Computed values

crystal  symmetry  system  theory  remark  hole mass (harmonic mean over directions) [m_e]
Sn2BiTaO6  R-3  cell parameters taken from Pb2BiTaO6  PBEsol  -  0.550
ZrGe3Si2N8  Pm  -  LDA  doubtful  1.588